Simulation summary

Q: What does transition-state theory on r2SCAN+rVV10 give for the reaction HfCl4 → HfCl3* + Cl* at a full inhibitor layer of (dimethylamino)trimethylsilane (bound by SiMe3(NMe2) → SiC5H14N* + ½ H2; 1.8 per nm²), less one molecule per cell, on clean Pt(111) (supercell area 1.67 nm², p_gas = 10 Pa) (remark: not checked against measurements; an unconfirmed saddle; with estimated vibrations)?
A: The Arrhenius activation energy of the reaction from the adsorbed state (250 °C) is 0.52 eV, the log10 of the prefactor of the reaction from the adsorbed state in s⁻¹ (250 °C) is 13.1, the log10 of the rate constant of the reaction from the adsorbed state in s⁻¹ (250 °C) is 8.1, the log10 of the reverse rate constant in s⁻¹ (250 °C) is 10.4 and the log10 of the forward rate per site in s⁻¹, ignoring the reverse reaction (250 °C) is 4.1.

Task: estimate the transition-state theory on optB88-vdW//r2SCAN+rVV10 result for the reaction O-H* + Ru(tmm)(CO)3 → O-Ru(CO)3(tmm·H)* (Ru(tmm)(CO)3 = tricarbonyl(trimethylenemethane)ruthenium) at a full inhibitor layer of 3-hexyne (bound by hexyne + H* → C6H11*; 2.8 per nm²), less one molecule per cell, on Cu2O(100) with 5.6 bridging OH per nm² (a model of copper's native oxide) (1.43 nm² cell, gas at 10 Pa) (remark: not checked against measurements; with estimated vibrations).
Answer: Arrhenius activation energy of the reaction from the adsorbed state (250 °C) 1.62 eV, log10 of the rate constant of the reaction from the adsorbed state in s⁻¹ (250 °C) -2.7, log10 of the reverse rate constant in s⁻¹ (250 °C) 6.2 and log10 of the forward rate per site in s⁻¹, ignoring the reverse reaction (250 °C) -7.5

Q: What does transition-state theory on HSE06-D3(BJ)//r2SCAN+rVV10 give for the reaction Cl* + SiH3Cl → H* + SiH2Cl2 on Si(100)-(2×1), with one Cl on each dimer atom (1.18 nm² cell, gas at 10 Pa) (remark: r2SCAN+rVV10 missed its lab check on sticking probabilities)?
A: The Arrhenius activation energy of the reaction from the adsorbed state (250 °C) is 1.43 eV, the log10 of the rate constant of the reaction from the adsorbed state in s⁻¹ (250 °C) is -2.7, the log10 of the reverse rate constant in s⁻¹ (250 °C) is -3.5 and the log10 of the reaction probability per collision (250 °C) is -16.0.

Q: What does transition-state theory on HSE06-D3(BJ)//r2SCAN+rVV10 give for the reaction [CH3O3S]* + Mo(CO)6 → [CH3O3S]Mo(CO)5* + CO at a full inhibitor layer of methanesulfonic acid (bound by MeSO3H + OH* → CH3SO3* + H2O; 3.6 per nm²) on amorphous Al2O3 with 7.2 OH per nm² (1.11 nm² cell, gas at 10 Pa) (remark: not checked against measurements; one patch of a glass that a learned potential made; the slab has a lower form; with estimated vibrations)?
A: The Arrhenius activation energy of the reaction from the adsorbed state (250 °C) is 1.42 eV, the log10 of the rate constant of the reaction from the adsorbed state in s⁻¹ (250 °C) is -0.2, the log10 of the reverse rate constant in s⁻¹ (250 °C) is 7.9, the Arrhenius activation energy of desorption of the gaseous product (250 °C) is 0.20 eV, the log10 of the rate constant of desorption of the gaseous product in s⁻¹ (250 °C) is 12.5 and the log10 of the reaction probability per collision (250 °C) is -12.4.

Q: What does transition-state theory on rev-vdW-DF2//r2SCAN+rVV10 give for the reaction O-H* + HfCp(NMe2)3 → O-Hf(C5H5)(NMe2)2* + HNMe2 (HfCp(NMe2)3 = (cyclopentadienyl)tris(dimethylamido)hafnium) at a full inhibitor layer of trichloro(propyl)silane (bound by Si(nPr)Cl3 + H* → SiC3H7Cl2* + HCl; 2.5 per nm²) on amorphous HfO2 surface bearing 6.7 OH groups per nm² (supercell area 1.19 nm², p_gas = 10 Pa) (remark: not checked against measurements; a higher saddle may lie on the way; a spectator ligand has slipped on or left its metal; an unconfirmed saddle; one patch of a glass that a learned potential made; with estimated vibrations)?
A: The Arrhenius activation energy of the reaction from the adsorbed state (250 °C) is 2.77 eV, the log10 of the rate constant of the reaction from the adsorbed state in s⁻¹ (250 °C) is -18.6, the log10 of the reverse rate constant in s⁻¹ (250 °C) is 8.8 and the log10 of the reaction probability per collision (250 °C) is -31.8.

Q: What does transition-state theory on rev-vdW-DF2//r2SCAN+rVV10 give for the reaction O-H* + HfCp(NMe2)3 → O-Hf(C5H5)(NMe2)2* + HNMe2 (HfCp(NMe2)3 = (cyclopentadienyl)tris(dimethylamido)hafnium) at a full inhibitor layer of pivalic acid (bound by tBuCOOH + OH* → C5H9O2* + H2O; 2.8 per nm²), less one molecule per cell, on amorphous SiO2 surface bearing 4.1 OH groups per nm² (supercell area 1.45 nm², p_gas = 10 Pa) (remark: not checked against measurements; an unconfirmed saddle; one patch of a glass that a learned potential made; the slab has a lower form; with estimated vibrations)?
A: The Arrhenius activation energy of the reaction from the adsorbed state (250 °C) is 0.90 eV, the log10 of the rate constant of the reaction from the adsorbed state in s⁻¹ (250 °C) is 1.9, the log10 of the reverse rate constant in s⁻¹ (250 °C) is 12.5 and the log10 of the reaction probability per collision (250 °C) is -9.5.

Task: estimate the transition-state theory on optB88-vdW//r2SCAN+rVV10 result for the reaction Ru(EtCp)* + H2 → RuH(EtCp)* + H* (with that H on an atom that held the fragment) on a-Ta2O5 (4.7 OH/nm²) after the reaction O-H* + Ru(EtCp)2 → O-Ru(EtCp)* + EtCpH (supercell area 1.27 nm², p_gas = 10 Pa) (remark: not checked against measurements; one patch of a glass that a learned potential made; the adsorbed molecule has a nearly broken bond; the slab has a lower form).
Answer: Arrhenius activation energy of the reaction from the adsorbed state (250 °C) 1.20 eV, log10 of the rate constant of the reaction from the adsorbed state in s⁻¹ (250 °C) 1.4 and log10 of the forward rate per site in s⁻¹, ignoring the reverse reaction (250 °C) -6.0

Q: What does transition-state theory on r2SCAN+rVV10 give for the reaction Mo(cht)(CO)3 → Mo(cht)(CO)2* + CO* (Mo(cht)(CO)3 = tricarbonyl(cycloheptatriene)molybdenum) at a full inhibitor layer of trimethoxy(propyl)silane (bound by Si(nPr)(OMe)3 → SiC5H13O2* + CH2O* + ½ H2; 2.0 per nm²) on clean W(110) (supercell area 1.48 nm², p_gas = 10 Pa) (remark: not checked against measurements; from a constrained structure, not a true saddle; the inhibitors move aside, over an unknown barrier; with estimated vibrations)?
A: The Arrhenius activation energy of the reaction from the adsorbed state (250 °C) is 0.89 eV, the log10 of the prefactor of the reaction from the adsorbed state in s⁻¹ (250 °C) is 9.7, the log10 of the rate constant of the reaction from the adsorbed state in s⁻¹ (250 °C) is 1.1, the log10 of the reverse rate constant in s⁻¹ (250 °C) is 1.1 and the log10 of the forward rate per site in s⁻¹, ignoring the reverse reaction (250 °C) is -5.3.

Q: What does transition-state theory on r2SCAN+rVV10 give for the reaction Hf(NMe2)4 → C8H23HfN4* + H* (by C-H scission; Hf(NMe2)4 = tetrakis(dimethylamido)hafnium) at a full inhibitor layer of butyl(dimethylamino)dimethylsilane (bound by SiMe2(nBu)(NMe2) → SiC8H20N* + ½ H2; 1.3 per nm²), less one molecule per cell, on clean Cu(111) (supercell area 1.48 nm², p_gas = 10 Pa) (remark: not checked against measurements; with estimated vibrations)?
A: The Arrhenius activation energy of the reaction from the adsorbed state (250 °C) is 0.98 eV, the log10 of the prefactor of the reaction from the adsorbed state in s⁻¹ (250 °C) is 13.1, the log10 of the rate constant of the reaction from the adsorbed state in s⁻¹ (250 °C) is 3.7 and the log10 of the reaction probability per collision (250 °C) is -5.4.

Task: estimate the transition-state theory on rev-vdW-DF2//r2SCAN+rVV10 result for the reaction Hf(NMe2)4 → C8H23HfN4* + H* (by C-H scission; Hf(NMe2)4 = tetrakis(dimethylamido)hafnium) at a full inhibitor layer of ethanethiol (bound by EtSH → C2H5S* + ½ H2; 6.3 per nm²), less one molecule per cell, on clean Ru(0001) (supercell area 1.57 nm², p_gas = 10 Pa) (remark: not checked against measurements; with estimated vibrations).
Answer: Arrhenius activation energy of the reaction from the adsorbed state (250 °C) 1.68 eV, log10 of the rate constant of the reaction from the adsorbed state in s⁻¹ (250 °C) -7.6 and log10 of the reaction probability per collision (250 °C) -22.5

Task: estimate the transition-state theory on rev-vdW-DF2//r2SCAN+rVV10 result for the reaction [CH3O]* + Ru(tmm)(CO)3 → [CH3O]Ru(tmm)(CO)2* + CO (Ru(tmm)(CO)3 = tricarbonyl(trimethylenemethane)ruthenium) at a full inhibitor layer of trimethoxy(propyl)silane (bound by Si(nPr)(OMe)3 → SiC5H13O2* + CH3O*; 1.7 per nm²) on bare TiN(100) (1.78 nm² cell, gas at 10 Pa) (remark: not checked against measurements; from a constrained structure, not a true saddle; its electronic state is in doubt; the constraint may raise the top; with estimated vibrations).
Answer: Arrhenius activation energy of the reaction from the adsorbed state (250 °C) 2.44 eV and log10 of the rate constant of the reaction from the adsorbed state in s⁻¹ (250 °C) -10.4

Q: What does transition-state theory on rev-vdW-DF2//r2SCAN+rVV10 give for the reaction [C2H3O2]* + HfCp2Cl2 → Cl* + [C2H3O2]Hf(C5H5)2Cl (HfCp2Cl2 = dichlorobis(cyclopentadienyl)hafnium) at a full inhibitor layer of acetic acid (bound by AcOH + NH2* → C2H3O2* + NH3; 4.3 per nm²), less one molecule per cell, on amorphous Si3N4 with 4.3×10¹⁴ cm⁻² NH2 and 4.3×10¹⁴ cm⁻² NH (supercell area 1.16 nm², p_gas = 10 Pa) (remark: not checked against measurements; its edge-sharing tetrahedra may be unusually reactive; one patch of a glass that a learned potential made; the slab has a lower form; with estimated vibrations)?
A: The Arrhenius activation energy of the reaction from the adsorbed state (250 °C) is 2.46 eV, the log10 of the rate constant of the reaction from the adsorbed state in s⁻¹ (250 °C) is -12.3, the log10 of the reverse rate constant in s⁻¹ (250 °C) is -6.9 and the log10 of the reaction probability per collision (250 °C) is -22.1.

Q: What does transition-state theory on rev-vdW-DF2//r2SCAN+rVV10 give for the reaction Mo(C6H6)2 → C12H11Mo* + H* (by C-H scission) on clean C54-TiSi2(001) (supercell area 1.57 nm², p_gas = 10 Pa) (remark: this method missed its lab check on sticking probabilities; a lower, reacted state exists; the saddle may be that of another motion; the slab has a lower form)?
A: The Arrhenius activation energy of the reaction from the adsorbed state (250 °C) is 1.42 eV, the log10 of the rate constant of the reaction from the adsorbed state in s⁻¹ (250 °C) is -0.8 and the log10 of the reverse rate constant in s⁻¹ (250 °C) is -18.4.

Task: estimate the transition-state theory on optB88-vdW//r2SCAN+rVV10 result for the reaction Hf(NMe2)4 → C8H23HfN4* + H* (by C-H scission; Hf(NMe2)4 = tetrakis(dimethylamido)hafnium) at a full inhibitor layer of (dimethylamino)trimethylsilane (bound by SiMe3(NMe2) → SiC5H14N* + ½ H2; 2.0 per nm²) on bare Mo(110) (1.54 nm² cell, gas at 10 Pa) (remark: not checked against measurements; an unconfirmed saddle; the inhibitors move aside, over an unknown barrier; with estimated vibrations).
Answer: Arrhenius activation energy of the reaction from the adsorbed state (250 °C) 0.93 eV, log10 of the rate constant of the reaction from the adsorbed state in s⁻¹ (250 °C) 0.2, log10 of the reverse rate constant in s⁻¹ (250 °C) 10.4 and log10 of the reaction probability per collision (250 °C) -12.5

Task: estimate the transition-state theory on optB88-vdW//r2SCAN+rVV10 result for the reaction O-[C4H12NSi]* + Zr(NMe2)4 → O-Zr(NMe2)3* + [C4H12NSi]NMe2* (Zr(NMe2)4 = tetrakis(dimethylamido)zirconium) at a full inhibitor layer of bis(dimethylamino)dimethylsilane (bound by SiMe2(NMe2)2 + H* → SiC4H12N* + C2H7N; 2.3 per nm²) on m-ZrO2(-111) hydroxylated with 4.5 bridging OH nm⁻² (supercell area 1.33 nm², p_gas = 10 Pa) (remark: not checked against measurements; from a constrained structure, not a true saddle; the reference layer relaxed to a lower form; with estimated vibrations).
Answer: Arrhenius activation energy of the reaction from the adsorbed state (250 °C) 3.99 eV, log10 of the rate constant of the reaction from the adsorbed state in s⁻¹ (250 °C) -31.6 and log10 of the reaction probability per collision (250 °C) -43.8

Q: What does transition-state theory on r2SCAN+rVV10 give for the reaction O-H* + Ru(EtCp)2 → O-Ru(EtCp)* + EtCpH (Ru(EtCp)2 = bis(ethylcyclopentadienyl)ruthenium) at a full inhibitor layer of pyridine (bound by pyridine + H* → C5H6N*; 1.4 per nm²) on amorphous TiO2 surface bearing 4.1 OH groups per nm² (supercell area 1.46 nm², p_gas = 10 Pa) (remark: not checked against measurements; one patch of a glass that a learned potential made; the reference layer relaxed to a lower form; with estimated vibrations)?
A: The Arrhenius activation energy of the reaction from the adsorbed state (250 °C) is 2.29 eV, the log10 of the prefactor of the reaction from the adsorbed state in s⁻¹ (250 °C) is 12.7, the log10 of the rate constant of the reaction from the adsorbed state in s⁻¹ (250 °C) is -9.3, the log10 of the reverse rate constant in s⁻¹ (250 °C) is 6.3, the Arrhenius activation energy of desorption of the gaseous product (250 °C) is 0.79 eV and the log10 of the prefactor of desorption of the gaseous product in s⁻¹ (250 °C) is 18.3.

Task: estimate the transition-state theory on optB88-vdW//r2SCAN+rVV10 result for the reaction O-H* + HfCl4 → O-HfCl3* + HCl at a full inhibitor layer of butanethiol (bound by BuSH + OH* → C4H9S* + H2O; 4.1 per nm²), less one molecule per cell, on OH-terminated a-MoO3 (4.1 OH/nm²) as a model for molybdenum native oxide (supercell area 1.46 nm², p_gas = 10 Pa) (remark: not checked against measurements; from a constrained structure, not a true saddle; one patch of a glass that a learned potential made; the products lie above the transition state; with estimated vibrations).
Answer: Arrhenius activation energy of the reaction from the adsorbed state (250 °C) 0.51 eV, log10 of the rate constant of the reaction from the adsorbed state in s⁻¹ (250 °C) 8.2 and log10 of the reaction probability per collision (250 °C) 0.0

Task: estimate the transition-state theory on optB88-vdW//r2SCAN+rVV10 result for the reaction Ru(EtCp)2 → C14H17Ru* + H* (by C-H scission, and then H2O leaves to the gas, taking the surface's OH with it; Ru(EtCp)2 = bis(ethylcyclopentadienyl)ruthenium) on wurtzite CoO(0001) with 5.7 bridging OH per nm² (a model of cobalt's native oxide) (1.40 nm² cell, gas at 10 Pa) (remark: r2SCAN+rVV10 missed its lab check on sticking probabilities; an approximate top, which may be no true saddle; other bonds change too; this method nearly closes the oxide's gap).
Answer: Arrhenius activation energy of the reaction from the adsorbed state (250 °C) 0.78 eV, log10 of the rate constant of the reaction from the adsorbed state in s⁻¹ (250 °C) 5.3, log10 of the reverse rate constant in s⁻¹ (250 °C) 8.3 and log10 of the reaction probability per collision (250 °C) -3.8

Q: What does transition-state theory on HSE06-D3(BJ)//r2SCAN+rVV10 give for the reaction N-H* + HfCl4 → N-HfCl3* + HCl on AlN(0001) with every outermost Al atom capped, 75% by NH2 and 25% by NH3 (supercell area 1.00 nm², p_gas = 10 Pa) (remark: r2SCAN+rVV10 missed its lab check on sticking probabilities; the polar slab has an unscreened field)?
A: The Arrhenius activation energy of the reaction from the adsorbed state (250 °C) is 0.90 eV, the log10 of the rate constant of the reaction from the adsorbed state in s⁻¹ (250 °C) is 4.7, the log10 of the reverse rate constant in s⁻¹ (250 °C) is 5.8 and the log10 of the reaction probability per collision (250 °C) is 0.0.